DFT results

Mg6Ga5Al (space group Immm), (001) surface, 12.8 Å film; MACE-MPA-0 (machine-learned potential); surface formation energy 0.59 J/m²
Al2AsSb (space group P3m1), (11-20) surface, 4.2 Å film; LDA (remark: doubtful: it includes the strain energy of another functional's geometry); surface formation energy 0.60 J/m²
Zr3SiO(100) slab (space group Cmcm), 5.2 Å film; HSE12s (remark: doubtful: it includes the strain energy of another functional's geometry); surface formation energy 2.04 J/m²
Au4Ag5In (space group C2/m), (100) surface, 7.2 Å film; HSE06 (remark: doubtful: it includes the strain energy of another functional's geometry); surface formation energy 0.94 J/m²
palladium chromium oxide (PdCrO4) (space group I4_1md), (110)-oriented surface, 6.7 Å film; r2SCAN; surface formation energy 0.91 J/m²
barium scandium copper selenide (BaScCuSe3) (space group P2_1/m), (010)-oriented surface, 4.0 Å film; PBEsol; surface formation energy 0.49 J/m²
scandium hafnium phosphide (ScHfP2) (space group I4_1/amd), (110)-oriented surface, 9.2 Å film; LDA (remark: doubtful: it includes the strain energy of another functional's geometry); surface formation energy 1.94 J/m²
CaPd4Sn2 intermetallic (space group I4/mcm), (101)-oriented surface, 11.6 Å film; optPBE-vdW (remark: doubtful: it includes the strain energy of another functional's geometry); surface formation energy 1.12 J/m²